{"compound": "ferroelectric orthorhombic HfO2", "system": "Ti-O pair (Ti_Hf–O_i), charge +2, at a 3-fold site of O, C1 symmetry, local vibrational mode: the highest of 2, mainly a stretch of O-O", "method": "HSE06 at r²SCAN's lattice", "remark": "its lab check passed, but had no case like this", "harmonic vibrational frequency [1/cm]": 996}
{"compound": "α-cristobalite SiO2(101) with 4.9 single silanols per nm²", "system": "band of the O-H stretch of OH bonded to Si and Zr (one mode per cell) at the reacting site before the step Zr-O-H* + HfCl4 → Zr-O-HfCl3* + HCl (earlier: ZrCl4 binds at O-H and loses Cl as HCl, then H2O replaces the grafted group's Cl with OH, releasing HCl (three times)), 1.6 nm² cell", "method": "rev-vdW-DF2", "remark": "such values missed their lab check in r2SCAN+rVV10", "harmonic frequency [1/cm]": 3581}
{"compound": "clean Ru(0001)", "system": "band of the antisymmetric deformation of CH3 bonded to C (4 modes per cell) at the reacting site before the step ZnEt* → Zn* + Et* (earlier: ZnEt2 dissociates at its bond to Et), A_cell = 1.0 nm²", "method": "rev-vdW-DF2", "remark": "such values missed their lab check in r2SCAN+rVV10", "harmonic freq. (intensity-weighted avg.) [1/cm]": 1424}
{"compound": "wurtzite GaN", "space_group": "P63mc", "system": "Fe on Ga's site next to interstitial Be, charge +1, Cs symmetry, local vibrational mode: the 6th highest of 7, mostly of atoms other than the defect's Be, in a phonon gap", "method": "DFT-r2SCAN", "remark": "its lab check passed, but had no case like this", "harmonic vibrational frequency [1/cm]": 460}
{"compound": "β-phase Si3N4 (0001) surface with areal densities of 6.0 NH2/nm² and 6.0 NH/nm²", "system": "band of the symmetric N-H stretch of NH2 bonded to Hf (2 modes per cell) at the reacting site after the step N-Hf(NH2)(NMe2)2* + NH3 → N-Hf(NH2)2(NMe2)* + HNMe2 (earlier: Hf(NMe2)4 binds at N-H and loses NMe2 as HNMe2, then NH3 replaces the grafted group's NMe2 with NH2, releasing HNMe2), A_cell = 1.5 nm²", "method": "DFT-PBEsol", "remark": "such values missed their lab check in r2SCAN+rVV10; another conformer than in r2SCAN+rVV10; the product may have lower forms", "harmonic freq. (intensity-weighted avg.) [1/cm]": 3416}
{"compound": "2H-WSe2", "space_group": "P63/mmc", "system": "N on Se's site next to Nb on W's site, 2H polytype, at the measured lattice, charge -1, Cs symmetry, local vibrational mode: the highest of 3", "method": "DFT-r2SCAN", "harmonic vibrational frequency [1/cm]": 596, "harmonic wavenumber after ¹⁴N → ¹⁵N isotopic substitution at the defect N atom [1/cm]": 577}
{"compound": "a-InGaZnO4 surface at a coverage of 6.9 OH/nm²", "system": "band of the bend of OH bonded to Ga and Hf (the higher in wavenumber of 2 such; one mode per cell) at the reacting site after the step O-H* + HfCl4 → O-HfCl3* + HCl, A_cell = 1.2 nm²", "method": "DFT-PBEsol", "remark": "such values missed their lab check in r2SCAN+rVV10; one small patch, and a learned potential made the glass; the product may have lower forms", "harmonic frequency [1/cm]": 844}
{"compound": "otherwise H-terminated Ge(001)-2×1", "system": "band of the twist of BH2 bonded to two Ge (mixed with the wag of H bonded to B and Ge; one mode per cell) at the reacting site after the step B2H6(g) → BH3* + BH3(g) (at the two atoms of one dimer (bare Ge and bare Ge)), A_cell = 2.6 nm²", "method": "r²SCAN+rVV10", "remark": "the product may have lower forms", "harmonic frequency [1/cm]": 936, "harmonic band position after H → D exchange [1/cm]": 673}
{"compound": "bare Ta(110)", "system": "band of the bend of CH bonded to two C and Ru (the 2nd highest in wavenumber of 6 such; one mode per cell) at the reacting site after the step RuCp2 → Ru(C5H5)* + C5H5*, 1.2 nm² cell", "method": "r²SCAN+rVV10", "remark": "such values missed their lab check in r2SCAN+rVV10; the product may have lower forms", "harmonic frequency [1/cm]": 1277, "harmonic band position after H → D exchange [1/cm]": 1001}
{"compound": "C-type Y2O3", "system": "Al-O pair (Al_Y–O_i), charge -2, C1 symmetry, local vibrational mode: the highest of 5, shared by the defect's O and Al", "method": "RPBE at r²SCAN's lattice", "remark": "its lab check passed, but had no case like this", "harmonic vibrational frequency [1/cm]": 755}
{"compound": "(2×1) reconstruction of clean Si(001)", "system": "band of the scissor of SiH2 bonded to Cl and Ge (one mode per cell) at the reacting site after the step SiH3Cl(g) → SiH2Cl* + H* (at the two atoms of one dimer (bare Si and bare Ge)), A_cell = 2.4 nm²", "method": "r²SCAN+rVV10", "remark": "the product may have lower forms", "harmonic frequency [1/cm]": 927, "harmonic band position after H → D exchange [1/cm]": 671}
{"compound": "InP", "system": "O-P pair (OP–PIn), charge +3, C3v symmetry, local vibrational mode: the highest of 5 found about its light atoms, mainly a stretch of P-O", "method": "HSE06 at r²SCAN's lattice", "harmonic mode frequency ω (64-site supercell, Brillouin zone sampled at one point) [1/cm]": 1112}
{"compound": "4H-SiC", "system": "Al-vacancy pair (AlSi–VC), 4H polytype, charge -2, Cs symmetry, local vibrational mode: the 2nd highest of 3, mostly of atoms other than the defect's Al, in a phonon gap", "method": "HSE06 at r²SCAN's lattice", "remark": "its lab check passed, but had no case like this", "harmonic vibrational frequency [1/cm]": 676}
{"compound": "Si0.5Ge0.5(100), with OH on each dimer's Si and H on its Ge, on alternate sides of the row", "system": "band of the skeletal bend at Hf bonded to three N and O (mixed with the torsion of CH3 bonded to N; skeletal bend at N bonded to two C and Hf; one mode per cell) at the reacting site after the step O-H* + Hf(NMe2)4 → O-Hf(NMe2)3* + HNMe2, 1.2 nm² cell", "method": "r²SCAN+rVV10", "remark": "one random arrangement of the alloy; the product may have lower forms", "harmonic frequency [1/cm]": 312, "harmonic band position after H → D exchange [1/cm]": 274}
{"compound": "MgO", "system": "N-N pair (NO–NO), charge +2, D2h symmetry, local vibrational mode: the highest of 2, mainly a stretch of N-N", "method": "PBEsol at r²SCAN's lattice", "remark": "its lab check passed, but had no case like this", "harmonic vibrational frequency [1/cm]": 1300}
{"compound": "clean W(110)", "system": "band of the bend of CH bonded to two C and three W (mixed with the skeletal bend at CH bonded to two C and three W; bend of CH bonded to two C and two W; the 3rd highest in wavenumber of 3 such; one mode per cell) at the reacting site after the step RuCp2 → Ru(C5H5)* + C5H5*, A_cell = 1.1 nm²", "method": "DFT-PBEsol", "remark": "such values missed their lab check in r2SCAN+rVV10; the product may have lower forms", "harmonic frequency [1/cm]": 723}
{"compound": "clean Ir(111)", "system": "band of the bend of CH bonded to two C and Ir (mixed with the C-C stretch of CH bonded to two C and Ir; the highest in wavenumber of 5 such; 2 modes per cell) at the reacting site after the step RuCp2 → Ru(C5H5)* + C5H5*, A_cell = 1.0 nm²", "method": "r²SCAN+rVV10", "remark": "such values missed their lab check in r2SCAN+rVV10; the product may have lower forms", "harmonic freq. (intensity-weighted avg.) [1/cm]": 1370, "harmonic band position after H → D exchange [1/cm]": 1241}
{"compound": "diamond(111) with each topmost C atom bonded to one H atom", "system": "band of the symmetric N-C stretch of CH3 bonded to N (mixed with the motion of the slab's own bonds; 4 modes per cell) at the reacting site after the step C-H* + Hf(NMe2)4 → C-Hf(NMe2)3* + HNMe2, A_cell = 0.9 nm²", "method": "DFT-PBEsol", "remark": "the product may have lower forms; less sure, as it couples to atoms that were held", "harmonic freq. (intensity-weighted avg.) [1/cm]": 960}
{"compound": "wurtzite BeO", "space_group": "P63mc", "system": "B on Be's site next to interstitial H, charge 0, Cs symmetry, local vibrational mode: the 3rd highest of 3, a bend or wag of H across its bond to B", "method": "PBEsol at r²SCAN's lattice", "harmonic vibrational frequency [1/cm]": 1613}
{"compound": "GaP", "system": "N-Te pair (NP–TeP), charge +1, Cs symmetry, local vibrational mode: the highest of 3, mainly a stretch of Ga-N", "method": "PBEsol at r²SCAN's lattice", "harmonic mode frequency ω (64-site supercell, Brillouin zone sampled at one point) [1/cm]": 497}
{"compound": "hydroxylated m-ZrO2(001) with 7.5 bridging OH/nm²", "system": "band of the bend of OH bonded to two Zr (the highest in wavenumber of 3 such; 2 modes per cell) at the reacting site before the step O-H* + HfCl4 → O-HfCl3* + HCl, A_cell = 1.1 nm²", "method": "rev-vdW-DF2", "remark": "such values missed their lab check in r2SCAN+rVV10", "harmonic freq. (intensity-weighted avg.) [1/cm]": 1014}
{"compound": "bixbyite In2O3", "space_group": "No. 206", "system": "F in an interstitial position (F_i), charge 0, C1 symmetry, local vibrational mode: the 2nd highest of 2, in a phonon gap", "method": "RPBE at r²SCAN's lattice", "remark": "its lab check passed, but had no case like this", "harmonic vibrational frequency [1/cm]": 273}
{"compound": "clean Mo(110)", "system": "gain peak (mostly the C-H stretch of CH3 bonded to N; the higher in wavenumber of 2 such) in the infrared difference spectrum (after less before, reacting groups only, field normal to the surface, 20 cm-1 line width) of the step SiMe3(NMe2) → SiMe3* + NMe2*, A_cell = 1.1 nm²", "method": "r²SCAN+rVV10", "remark": "such values missed their lab check in r2SCAN+rVV10; the product may have lower forms", "harmonic frequency [1/cm]": 2967}
{"compound": "clean Co(0001)", "system": "band of the Hf-Cl stretch of Cl bonded to Co and Hf (one mode per cell) at the reacting site after the step HfCl4 → HfCl3* + Cl*, A_cell = 0.8 nm²", "method": "rev-vdW-DF2", "remark": "such values missed their lab check in r2SCAN+rVV10; the product may have lower forms", "harmonic frequency [1/cm]": 317}